First-principles data

formula	case	functional	remark	result
OH-terminated amorphous Al2O3 (7.2 OH nm⁻²)	reaction O-H* + Hf(NMe2)4 → O-Hf(NMe2)3* + HNMe2 (Hf(NMe2)4 = tetrakis(dimethylamido)hafnium) at a full inhibitor layer of aniline (bound by aniline + OH* → C6H6N* + H2O; 4.5 per nm²), less one molecule per cell,, 1.11 nm² cell	ωB97M-V//r²SCAN+rVV10	not checked against measurements; from a constrained structure, not a true saddle; one patch of a glass that a learned potential made; the slab has a lower form	E_TS relative to the separated reactants 3.13 eV; activation barrier relative to the adsorbed state 3.97 eV
OH-terminated amorphous SiO2 (4.1 OH nm⁻²)	reaction [C2H3O2]* + HfCp2Cl2 → Cl* + [C2H3O2]Hf(C5H5)2Cl (HfCp2Cl2 = dichlorobis(cyclopentadienyl)hafnium) at a full inhibitor layer of acetic acid (bound by AcOH + OH* → C2H3O2* + H2O; 3.4 per nm²), less one molecule per cell,, 1.45 nm² cell	ωB97M-V//r²SCAN+rVV10	not checked against measurements; one patch of a glass that a learned potential made; the slab has a lower form	E_TS relative to the separated reactants 1.31 eV; activation barrier relative to the adsorbed state 2.38 eV; reaction energy to the adsorbed products, relative to the separated reactants -0.26 eV; energy of the separated products relative to the separated reactants 0.48 eV
clean TiN(100)	reaction [C4H11O3Si]* + Ru(tmm)(CO)3 → [C4H11O3Si]Ru(tmm)(CO)2* + CO (Ru(tmm)(CO)3 = tricarbonyl(trimethylenemethane)ruthenium) at a full inhibitor layer of butyltrihydroxysilane (bound by Si(nBu)(OH)3 → SiC4H11O3* + ½ H2; 5.6 per nm²), less one molecule per cell,, 1.78 nm² cell	optB88-vdW//r²SCAN+rVV10	not checked against measurements; from a constrained structure, not a true saddle	E_TS relative to the separated reactants 3.40 eV; activation barrier relative to the adsorbed state 4.25 eV
clean (110) facet of W	reaction Si(OH)(OtBu)3 → C12H27O4Si* + H* (by C-H scission; Si(OH)(OtBu)3 = tris(tert-butoxy)(hydroxy)silane), 1.13 nm² cell	rev-vdW-DF2//r²SCAN+rVV10	r2SCAN+rVV10 missed its lab check on barriers; crowded by its periodic images	E_TS relative to the separated reactants -1.11 eV
amorphous HfO2 with 6.7 OH per nm²	reaction O-H* + Hf(NEtMe)4 → O-Hf(NEtMe)3* + HNEtMe (Hf(NEtMe)4 = tetrakis(ethylmethylamido)hafnium) at a full inhibitor layer of acetic acid (bound by AcOH + OH* → C2H3O2* + H2O; 6.7 per nm²), less one molecule per cell,, 1.19 nm² cell	r²SCAN+rVV10	not checked against measurements; a surface atom is drawn up, over an unknown barrier; from a constrained structure, not a true saddle; one patch of a glass that a learned potential made; the true top may be higher	E_TS relative to the separated reactants 0.03 eV; E_TS(inhibited) − E_TS(uninhibited), each at its best site 2.19 eV
clean (110) facet of Mo	reaction HfCl4 → HfCl3* + Cl* at a full inhibitor layer of aniline (bound by aniline → C6H6N* + ½ H2; 2.6 per nm²), less one molecule per cell,, 1.54 nm² cell	optB88-vdW//r²SCAN+rVV10	not checked against measurements	E_TS relative to the separated reactants -2.31 eV; activation barrier relative to the adsorbed state 0.26 eV; E_TS(inhibited) − E_TS(uninhibited), each at its best site 0.45 eV; reaction energy to the adsorbed products, relative to the separated reactants -2.46 eV
hydroxylated m-ZrO2(-111), bridging OH coverage 4.5 nm⁻²	reaction O-H* + Hf(NMe2)4 → O-Hf(NMe2)3* + HNMe2 (Hf(NMe2)4 = tetrakis(dimethylamido)hafnium) at a full inhibitor layer of butylphosphonic acid (bound by BuPO3H2 + OH* → PC4H10O3* + H2O; 4.5 per nm²), 1.33 nm² cell	rev-vdW-DF2//r²SCAN+rVV10	not checked against measurements; from a constrained structure, not a true saddle; the reference layer relaxed to a lower form	E_TS relative to the separated reactants 10.79 eV; activation barrier relative to the adsorbed state 11.42 eV; E_TS(inhibited) − E_TS(uninhibited), each at its best site 12.67 eV
amorphous carbon-doped silicon oxide (SiCOH) with a methyl/Si molar ratio of two thirds (represented by Si27C18O45H54)	reaction Si-O + HCl → Si-Cl + H-O of one molecule with one Si-O bond, at one 1.62 Å bond picked as typical, with the attacked Si bonded to 4 O, and the leaving O to 2 Si at an angle of 145° to the bond	rev-vdW-DF2 on r²SCAN+rVV10 geometries	barely checked against measurements; the glass is a bond-switching model; probably about 0.2 eV too low, to judge by coupled cluster on molecules	ΔE‡ (relative to the separated gas molecule and glass) 1.21 eV; barrier to reaction from the molecule's energetically most favourable state beside the bond 1.56 eV
clean (111) facet of Cu	reaction [C5H7O2]* + Ta(NMe2)5 → NMe2* + [C5H7O2]Ta(NMe2)4* (Ta(NMe2)5 = pentakis(dimethylamido)tantalum) at a full inhibitor layer of acetylacetone (enol) (bound by Hacac → C5H7O2* + ½ H2; 2.7 per nm²), less one molecule per cell,, 1.48 nm² cell	optB88-vdW//r²SCAN+rVV10	not checked against measurements; from a constrained structure, not a true saddle	E_TS relative to the separated reactants -0.41 eV; activation barrier relative to the adsorbed state 0.79 eV
amorphous Si3N4 with surface densities of 4.3 NH2 and 4.3 NH per nm²	reaction [C2H2N3]* + HfCl4 → Cl* + [C2H2N3]HfCl3 at a full inhibitor layer of 1,2,4-triazole (bound by triazole + NH2* → C2H2N3* + NH3; 3.4 per nm²), less one molecule per cell,, 1.16 nm² cell	rev-vdW-DF2//r²SCAN+rVV10	not checked against measurements; from a constrained structure, not a true saddle; its edge-sharing tetrahedra may be unusually reactive; one patch of a glass that a learned potential made; the slab has a lower form	E_TS relative to the separated reactants 0.41 eV; activation barrier relative to the adsorbed state 2.20 eV
clean (0001) facet of Ru	reaction RuO4 → RuO3* + O*, 1.01 nm² cell	optB88-vdW//r²SCAN+rVV10	r2SCAN+rVV10 missed its lab check on barriers; a higher saddle may lie on the way; other bonds change too; the path was followed in a higher electronic state	E_TS relative to the separated reactants -4.56 eV; largest E_a from a path minimum 0.00 eV